We ran HSE06 on r2SCAN geometries on Si-site Sn at an a-type TED in hexagonal SiC (P6<sub>3</sub>mc, #186) (4H polytype, b = 1/3⟨11-20⟩, line direction [0001], slip plane (1-100), lowest-energy core found, defect spacing 10.1 Å along the line) (remark: the same calculation in r2SCAN missed its lab check in Si; may not be converged with the cell's size; a better reconstructed core would probably bind less) and found that its binding energy to the dislocation (positive if they attract, Fermi level 0.97 eV above the valence band) is 2.40 eV and its binding energy to the dislocation (positive if they attract, Fermi level 1.89 eV above the valence band) is 2.40 eV.